r2SCAN+rVV10 predicts that the reaction Ga-O + HF → Ga-F + H-O of one molecule with one Ga-O bond in amorphous Ga2O3 (at one 1.84 Å bond picked for a low transition state, with the attacked Ga bonded to 4 O, and the leaving O to 3 Ga at angles of 94° and 118° to the bond, before the molecule comes) (remark: a learned potential made the glass) has an attacked-Ga Bader charge of 1.92 e and a partial charge (Bader) on the leaving O of -1.25 e.

HSE06 on r2SCAN geometries predicts that an O atom (bonded to 1 Ga and 2 Zn; 3.23 Å from the defect) at interstitial H (charge -1; as a hydroxyl; nearest metals Zn at 2.5 Å, Zn at 2.6 Å, Zn at 2.7 Å, Zn at 2.8 Å and Zn at 2.9 Å) in amorphous Ga-Zn oxide (Ga:Zn = 1:5) (remark: such values missed their lab check; a learned potential made the glass; metals trap two of the electrons, and in HSE06 such forms are almost never as stable as charge +1; includes a lasting rearrangement of the glass) has a nuclear quadrupole coupling constant C_Q of ¹⁷O of 3.69 MHz.

PBEsol ΔSCF on r2SCAN geometries gives a Mo atom (bonded to 1 O at 2.19 Å, 9 Mo at 2.61 to 3.12 Å and 1 Y at 3.46 Å; bonded to the added Y; in the electrode's outer plane) at Y on Al's site (2.4 Å into the amorphous Al2O3 from the electrode's outer plane) in a stack of Mo(110)/amorphous Al₂O₃/Mo(110) with an excess of 6.2 O atoms nm⁻² (remark: atoms' shifts narrowly missed their lab check; one small model of the interface; the stack has a lower, rebuilt form) a Mo 3d5/2 XPS peak position in binding energy (EF = 0, calibrated to one measured peak) of 228.11 eV, a Mo 3d XPS chemical shift from the mean line of the electrode interior in the defect-free stack of -0.01 eV, a Mo 3d initial-state shift with respect to the average binding energy in the electrode interior of the defect-free stack of 0.13 eV and a Mo 3d CLS, final-state part (ref. electrode interior mean, no defect) of -0.14 eV.

r2SCAN+rVV10 predicts that the band of the Ru-C stretch of CH bonded to two C and Ru (mixed with the skeletal bend at C bonded to three C and Ru; skeletal bend at Ru bonded to five C and two O; one mode per cell) at the reacting site after the step O-H* + Ru(EtCp)(dmpd) → O-Ru(dmpd)* + EtCpH (dmpd = 2,4-dimethylpentadienyl) on α-cristobalite SiO2(101) with 4.9 single silanols per nm² (1.6 nm² cell) (remark: not checked against measurements; the product may have lower forms) has an IR intensity per cell with the field normal to the surface of 0.0 km/mol.

DFT-r2SCAN gives an added N atom (bonded to 1 Al at 1.84 Å, 2 Hf at 2.04 to 2.10 Å and 1 Ti at 2.44 Å; 1.6 Å into the amorphous HfO2 from the electrode's outer plane) at N on O's site (1.6 Å into the amorphous HfO2 from the electrode's outer plane) in a stack of amorphous HfO₂ sandwiched between Ti₃AlC(001) electrodes (remark: one small model of the interface; the stack's own moments are left out) a Bader partial charge q of nitrogen (ground state) of -1.97 e and a screening charge (electrons gained) on the core-hole atom in bands within roughly 1 eV of EF of -0.02.

r2SCAN+rVV10 gives the initially bare rutile GeO₂(110) surface at HCl coverage of 1.9 nm⁻² (1.07 nm² slab cell) (remark: from a provisional projection; sensitive to the slab's thickness) a ⟨ICOHP⟩ of intact O–Ge back bonds, before modification, surface O sites taking up 1 added H of -7.64 eV and a bond-averaged ICOHP for intact back bonds from surface O with 1 added H to neighboring Ge, after modification of -5.24 eV.

RPBE//rev-vdW-DF2 predicts that the reaction Ru(cymene)(chd)(g) + 23/2 O3(g) → Ru(s) + 16 CO2(g) + 17/2 H2(g) + 5/2 H2O(g) (chd: 1,3-cyclohexadiene, cymene: p-cymene) (remark: this method missed its lab check, putting depositions too far uphill) has an electronic contribution to the reaction energy of -84.51 eV, a free energy change of the reaction at 200 °C, 1 bar of each gas of -94.59 eV, a free energy change of the reaction at 300 °C, 1 bar of each gas of -96.47 eV and a free energy change of the reaction at 400 °C, 1 bar of each gas of -98.35 eV.

DFT-PBEsol gives the Cr–vacancy pair moving on the Ta sublattice in alpha-tantalum (path: the lowest for long-range travel) (remark: this method missed its lab check) a migration volume (positive if pressure raises the barrier) of 2.5 Å3, a strain derivative of the migration barrier for biaxial strain in the (110) plane (tensile positive), minimum over orientations of -37 meV/%, a biaxial strain sensitivity of the activation energy for migration, (110) plane, tension positive, signed maximum over orientations of -25 meV/% and a slope of the hopping barrier versus tensile strain for uniaxial loading along [100] of -9 meV/%.

ωB97M-V//r2SCAN+rVV10 gives CO2 adsorbed on Si(111), with one Cl on each top Si atom (coverage 0.87 per nm², intact) (remark: not checked against measurements) an adsorption energy (negative if bound) of -0.14 eV.

DFT-HSE06 gives Fe on Si's site in Si2N2O (Cmc21) (net spin 4 μB at charge 0 and 5 μB at charge -1) a mass-weighted structural difference ΔQ = (Σ mi ΔR_i²)^½ between charge states 0 and -1 of 1.50 amu^½ Å and a maximum atomic displacement between charge states 0 and -1 of 0.16 angstrom.

RPBE//r2SCAN+rVV10 gives the etch step (*Si)SiH3 + *Ge-H → *Si-*Ge + SiH4(g) (SiH4 leaving, with a neighbour's H; once the site has reacted with 2 H2) on Si0.5Ge0.5(100)-(2×1), with one H on each dimer atom (at the Si that starts bonded to H at 1.48, H at 1.49, H at 1.49 and Si at 2.35 Å, whose 2.35 Å bond breaks, 1.22 nm² cell) (remark: r2SCAN+rVV10 missed its lab check on desorption; a better way to the gas may need less; may include the relief of strain in an etched pit; one random arrangement of the alloy) an E_des of the gaseous product of -0.48 eV.

TASK predicts that interstitial H near the interfaces of the ZrO₂/SiO₂ stack on Si(001) (1.6 Å into amorphous ZrO₂ from interface 3 (the second SiO₂/ZrO₂ interface), bonded to 1 O at charge +1 and to 2 Zr at charge -1) (remark: one site in one model; its depth differs with its charge; the same calculation in HSE06 missed its lab check) has a (+1/-1) charge transition level above the Si VBM of 0.35 eV.

DFT-r2SCAN gives Sn_Ir at the Σ5 (310)[001] STGB of CsCl-type IrAl (most energetically favourable site, 1 impurity atom per 0.85 nm²) a nearest Ir neighbor distance of the Sn solute of 2.52 angstrom, a nearest Al neighbor distance of the Sn solute of 2.75 angstrom, a Bader partial charge of the Sn impurity atom of 0.18 e and a Voronoi polyhedral volume of the Sn solute atom of 16.7 Å3.

ωB97M-V/SMD//B3LYP-D4 predicts that the intermediate minimum along the Al-O bond cleavage of AlCl₂(H₂O)-OAl(OH)₂(H₂O) (a model cluster of Al₂O₃) by HF with H₃O⁺ in aqueous solution (3 further explicit waters, etchant at 1 mol/L, its parts already together, a path on which the metal first binds the new group; at this point: with the bond whole and a new group other than water on the metal) has an Al-O Wiberg bond order (bond to the leaving group) of 0.40, a q_IAO(central Al) of 1.24 e, a leaving O atom charge (IAO) of -0.87 e and a Wiberg bond order (WBO) of the new aluminum–fluorine bond of 0.41.

transition-state theory on r2SCAN+rVV10 with PBEsol's prefactor gives a single Ir adatom at an A step (with a square microfacet) of Pt(111) (remark: this method missed its lab check on barriers; functionals disagree on its spin; the slab's magnetism may be an artefact; the prefactor is assumed, and may be tenfold off; only a scale, as the barrier is under 3 kT) a push-out rate per path for descending the step at 400 °C of 3e+11 s⁻¹.

DFT-HSE06 predicts that the (F_O–La_Zr) defect complex in zircon-type ZrSiO₄ (charge -1, spin 1/2, about Cs symmetry, nucleus: Zr with 7 O at 2.14 to 2.35 Å and 1 F at 2.38 Å, with the most spin) (remark: this charge is never the stable one) has a spin density integrated over the atom's Voronoi cell of 0.729 electrons, a site-projected net spin of s character (PAW sphere) of 0.067 electrons, a local p-channel spin population (PAW-sphere projection) of -0.004 electrons, a d-projected spin magnetization within the atom's PAW sphere of 0.579 electrons and a f component of the site's PAW-sphere spin magnetisation of 0.001 electrons.